- slab model of the orthorhombic Pca21 ZrO2 (001) surface (free-standing, 6 cation layers), c as polar axis, positive polar surface decorated with Cl⁻ and negative one with H⁺, areal density 1 per 27 Å² each: r2SCAN+rVV10 (remark: the same calculation in HSE06 missed its lab check; sensitive to the arrangement of H; the k-mesh can miss a band edge) ionisation energy from the bulk band edge (polarisation's positive face) 7.17 eV, ionization energy from the bulk VBM at the negative polar surface 6.86 eV